Within MS-PBEl, tetragonal Fe₅Mn₂Ti (I4/mmm) (pressurized to 10 GPa) (remark: doubtful) is found to have a total magnetic moment per atom of 0.55 μ_B/atom.
Within LDA, cubic Fe₂Pt (Fd-3m) (noncoplanar tetrahedral spin state) is found to have a total magnetic moment per atom of 0.00 μ_B/atom.
hexagonal Al₃MnNi₂Y₃ (P-62m) (++− spin pattern) was studied in GAM, where its total magnetic moment per atom equals 0.13 μ_B/atom.
orthorhombic Co₂MnZn₃ (Cmmm) (+1% isotropic strain within the (001) plane) was studied in MS0, where its total magnetic moment per atom equals 1.09 μ_B/atom.
monoclinic Fe₂NbPd₈ (C2/m) was studied in r²SCAN, where its total magnetic moment per atom equals 0.70 μ_B/atom.
Pt2PdFe9 (P4/mmm) was studied in r²SCAN, where its total magnetic moment per atom equals 2.26 μ_B/atom.
orthorhombic CrSCl (chromium sulfide chloride) (Pmmn) (+1% isotropic strain within the (001) plane) was studied in HSEsol, where its total magnetic moment per atom equals 1.00 μ_B/atom.
Within rMGGAC, trigonal Ca₂I₆Mn (P-31m) (pressurized to 0.5 GPa) is found to have a total magnetic moment per atom of 0.56 μ_B/atom.
Within r²SCAN, WCo3Ni4 (I4/mmm) is found to have a total magnetic moment per atom of 0.77 μ_B/atom.
Within PBEsol, Fe3Pt (Pm-3n) (spins parallel) is found to have a total magnetic moment per atom of 2.11 μ_B/atom. In the lab, Fe3Pt (Cu3Au type, Pm-3m) shows a saturation moment per atom of 2.24 μB (0 K, ordered state).
cubic AgCu₄Dy (F-43m) was studied in PBEsol+U, where its total magnetic moment per atom equals 0.86 μ_B/atom. In the lab, it shows a saturation moment per atom of 1.47 μB (AuBe5 type, polycrystal, 4.2 K, extrapolated to infinite field, Faraday magnetization).
CuMoO4 (Cmcm) (+2.4% uniaxial strain along [100]) was studied in r²SCAN, where its total magnetic moment per atom equals 0.17 μ_B/atom.
Within mBEEF, trigonal FeO₆RuSr (P-31c) (-3% isotropic strain within the (0001) plane) is found to have a total magnetic moment per atom of 0.67 μ_B/atom.
Within rMS-RPBEl, GdAgOSe (P4/nmm) is found to have a total magnetic moment per atom of 1.75 μ_B/atom.
Within LDA+SOC, cubic Al₃Np (Pm-3m) (uniaxial strain ε = +4.5% along [110]) (remark: not the ground state) is found to have a total magnetic moment per atom of 0.81 μ_B/atom.
monoclinic Ni₂O₈Ti₃ (C2/m) was studied in r²SCAN, where its total magnetic moment per atom equals 0.31 μ_B/atom.
orthorhombic B₂Co₃Zn₂ (Cmmm) was studied in PBEsol, where its total magnetic moment per atom equals 0.17 μ_B/atom.
Within HSE06, LaRu2FeO6 (R3) (-1.2% biaxial strain in the (0001) plane) (remark: doubtful) is found to have a total magnetic moment per atom of 0.30 μ_B/atom.
Within PBEsol, L12 Fe₃Ga (uniaxial strain ε = -1.5% along [111]) is found to have a total magnetic moment per atom of 1.70 μ_B/atom.
monoclinic Mn₃Pt₇ (C2/m) (-3% uniaxial deformation along [010], cell otherwise fixed) was studied in r²SCAN, where its total magnetic moment per atom equals 1.33 μ_B/atom.
orthorhombic Fe₂Ni₃Pt₂ (Cmmm) was studied in r²SCAN, where its total magnetic moment per atom equals 1.23 μ_B/atom.
tetragonal Ir₂PuSi₂ (P4/nmm) (uniaxial strain ε = +1.5% along [110]) was studied in r²SCAN (remark: not the ground state), where its total magnetic moment per atom equals 1.03 μ_B/atom.
hexagonal PdUZn (P-62m) was studied in optB88-vdW+SOC (remark: not the ground state), where its total magnetic moment per atom equals 0.65 μ_B/atom.
cubic AsFeMn₂ (F-43m) (+2% isotropic strain within the (110) plane) was studied in PBEsol (remark: doubtful), where its total magnetic moment per atom equals 0.75 μ_B/atom.
Within r²SCAN, tetragonal Cd₅FeY (P4/mmm) (lattice fixed to that of YFeIn₅) is found to have a total magnetic moment per atom of 0.00 μ_B/atom.
Within r²SCAN, tetragonal Te₄V₅ (I4/m) (under +2.25% shear between [001] and [110]) (remark: doubtful: the cells may be in different spin or electronic states, so their differences needn't come from the stated change) is found to have a total magnetic moment per atom of 0.17 μ_B/atom.
Within HSE12s, rhombohedral Ag₂Mn₂NiO₆ (R-3) (remark: not the ground state) is found to have a total magnetic moment per atom of 0.73 μ_B/atom.
Within PBEsol, Rh2O3(II)-type ferric oxide ((100) in-plane biaxial strain of -2.25%, no out-of-plane cell relaxation) is found to have a total magnetic moment per atom of 0.40 μ_B/atom. Measurements on unstrained Fe2O3 (γ, Fd-3m) find a saturation moment per atom of 0.49 μB (approximate).
Within PBEsol, rhombohedral AlO₃Ru (R-3) is found to have a total magnetic moment per atom of 0.20 μ_B/atom.
Within r²SCAN, tetragonal NpSbTe (P4/nmm) is found to have a total magnetic moment per atom of 1.32 μ_B/atom.
Within HSE06, monoclinic CaCoS₆Sr₂ (P2₁/c) (lattice fixed to that of Sr₂CaIrS₆) is found to have a total magnetic moment per atom of 0.10 μ_B/atom.
Ti3Cu4 (I4/mmm) (+1.5% uniaxial strain along [110], other dimensions held) was studied in PBEsol, where its total magnetic moment per atom equals 0.05 μ_B/atom.